compound, symmetry, case, functional, remark, highest phonon wavenumber at q = 0 (without LO–TO splitting) [cm-1]
CaInN, P4/nmm, -, HSE06, without LO-TO splitting, 659
RbSc2Cl7, "Cmmm, orthorhombic", -, PET-MAD-S 1.6 (machine-learned potential), without LO-TO splitting, 301
CdHgSeTe, Pm, -0.8% uniaxial strain along [001], Stillinger-Weber (force field), without LO-TO splitting, 233
MgYCu2, "Fm-3m, cubic", -, GGA-PBEsol, without LO-TO splitting, 239